{"formula": "platinum(IV) bromide (PtBr4)", "sg": "P21/c", "experiment": "PtBr4 (Pbca): formation enthalpy -37.4 kcal/mol (298 K)", "xc": "r2SCAN+rVV10", "E_form [eV atom⁻¹]": -0.3}
{"formula": "CaCo2B2", "sg": "Fddd", "xc": "PBE", "E_form [eV atom⁻¹]": -0.4}
{"formula": "Cs2RbHgF5", "sg": "Pmm2", "xc": "r²SCAN", "E_form [eV atom⁻¹]": -2.5}
{"formula": "Ba2OsO6", "sg": "P-3m1", "xc": "PBE", "E_form [eV atom⁻¹]": -1.9}
{"formula": "FeCr2O6", "sg": "P42/mnm", "xc": "r2SCAN+U", "E_form [eV atom⁻¹]": -1.8}
{"formula": "KGdPd6O8", "sg": "Pm-3", "xc": "r²SCAN", "E_form [eV atom⁻¹]": -1.2}
{"formula": "Rb2PbSnO3", "sg": "R3m", "xc": "r2SCAN+rVV10", "E_form [eV atom⁻¹]": -1.5}
{"formula": "La5Sn4", "sg": "P63/mcm", "xc": "PBE", "E_form [eV atom⁻¹]": -0.7}
{"formula": "gadolinium tetraboride (GdB4)", "sg": "P4/mbm", "xc": "PBE", "E_form [eV atom⁻¹]": -0.6}
{"formula": "AgLa2FeO6", "sg": "P21/c", "xc": "PBE", "E_form [eV atom⁻¹]": -2.1}
{"formula": "zinc indium sulfide (ZnIn2S4)", "sg": "Imma", "xc": "PBE", "E_form [eV atom⁻¹]": -0.5}
{"formula": "barium gadolinium tantalate (Ba2GdTaO6)", "sg": "Fm-3m", "xc": "r²SCAN", "E_form [eV atom⁻¹]": -3.4}